{"formula": "KLuMn2O6", "sg": "Cmmm", "xc": "DFT (r2SCAN)", "calculated density [g cm⁻³]": 6.69, "energy relative to the most stable decomposition products [meV per atom]": 97, "E_coh per atom [eV/atom]": 5.29}
{"formula": "Cu6CdO8", "sg": "Fm-3m", "xc": "DFT (r2SCAN)", "calculated density [g cm⁻³]": 5.40, "energy relative to the most stable decomposition products [meV per atom]": 59, "E_coh per atom [eV/atom]": 3.90, "total DOS at the Fermi energy [per eV per atom]": 0.42}
{"formula": "PbSe", "sg": "I41/a", "xc": "r2SCAN+rVV10", "calculated density [g cm⁻³]": 8.13, "energy relative to the most stable decomposition products [meV per atom]": 102, "E_coh per atom [eV/atom]": 3.47, "lab value": "PbSe (Fm-3m): cohesive energy = 523 kJ/mol (heats of formation); PbSe (clausthalite, Fm-3m): density = 8.269 g/cm³ (X-ray)"}
{"formula": "Li2FeGeO4", "sg": "Pmn21", "xc": "r2SCAN+U", "calculated density [g cm⁻³]": 3.93, "energy relative to the most stable decomposition products [meV per atom]": -21}
{"formula": "BaAu2Se2", "sg": "I41/amd", "xc": "r2SCAN+rVV10", "calculated density [g cm⁻³]": 7.91, "energy relative to the most stable decomposition products [meV per atom]": 22, "E_coh per atom [eV/atom]": 4.02}
{"formula": "Pb2(C2O4)F2", "sg": "C2/m", "xc": "r2SCAN+rVV10", "calculated density [g cm⁻³]": 6.21, "energy relative to the most stable decomposition products [meV per atom]": 72, "E_coh per atom [eV/atom]": 5.16}
{"formula": "Ca2Pt9Be4B2", "sg": "P6/mmm", "xc": "DFT-PBE", "calculated density [g cm⁻³]": 11.93, "energy relative to the most stable decomposition products [meV per atom]": 77, "E_coh per atom [eV/atom]": 5.44, "total DOS at the Fermi energy [per eV per atom]": 0.27}
{"formula": "Mn3TeS2", "sg": "Cmcm", "xc": "DFT (r2SCAN)", "calculated density [g cm⁻³]": 5.04, "energy relative to the most stable decomposition products [meV per atom]": 84, "E_coh per atom [eV/atom]": 3.84}
{"formula": "W3Ir", "sg": "P63/mmc", "xc": "DFT (r2SCAN)", "calculated density [g cm⁻³]": 19.92, "energy relative to the most stable decomposition products [meV per atom]": 324, "E_coh per atom [eV/atom]": 7.58, "total DOS at the Fermi energy [per eV per atom]": 1.13}
{"formula": "Pt3Sn4", "sg": "P63/mmc", "xc": "DFT (r2SCAN)", "calculated density [g cm⁻³]": 11.06, "E_coh per atom [eV/atom]": 4.79, "total DOS at the Fermi energy [per eV per atom]": 0.30}
{"formula": "Re2FeCoB2", "sg": "Pmc21", "xc": "DFT (r2SCAN)", "calculated density [g cm⁻³]": 14.06, "energy relative to the most stable decomposition products [meV per atom]": 135, "E_coh per atom [eV/atom]": 6.32, "total DOS at the Fermi energy [per eV per atom]": 0.63}
{"formula": "MoSi2", "sg": "F222", "xc": "DFT-PBE", "calculated density [g cm⁻³]": 6.22, "energy relative to the most stable decomposition products [meV per atom]": 26, "E_coh per atom [eV/atom]": 5.61, "total DOS at the Fermi energy [per eV per atom]": 0.021, "lab value": "MoSi2 (C11, tetragonal, I4/mmm): density = 6.24 g/cm³ (X-ray)"}
{"formula": "MnNbO4", "sg": "I41md", "xc": "r2SCAN+rVV10", "calculated density [g cm⁻³]": 5.31, "energy relative to the most stable decomposition products [meV per atom]": -1, "E_coh per atom [eV/atom]": 6.20, "lab value": "MnNbO4 (rutile, P42/mnm): density = 5.02 g/cm³ (293 K, pycnometry)"}
{"formula": "SrPd2Zn", "sg": "R-3m", "xc": "DFT (r2SCAN)", "calculated density [g cm⁻³]": 7.90, "E_coh per atom [eV/atom]": 3.53, "total DOS at the Fermi energy [per eV per atom]": 0.30}
{"formula": "CoTeBr", "sg": "P3m1", "xc": "r2SCAN+rVV10", "calculated density [g cm⁻³]": 6.29, "energy relative to the most stable decomposition products [meV per atom]": 117, "E_coh per atom [eV/atom]": 3.28}
{"formula": "B1 LuN", "xc": "DFT (r2SCAN)", "calculated density [g cm⁻³]": 11.81, "energy relative to the most stable decomposition products [meV per atom]": -730, "E_coh per atom [eV/atom]": 6.63, "lab value": "density = 11.592 g/cm³ (X-ray)"}